First-principles data

Hf migration along the Σ5 (310)[001] symmetric tilt grain boundary in fcc Cu; RPBE (remark: the same calculation in r2SCAN missed its lab check; may depend on the cell's width); migration barrier of the Hf interstitial or interstitialcy (along [001]) 1.49 eV; migration barrier of the Hf interstitial or interstitialcy (along [1-30]) 1.70 eV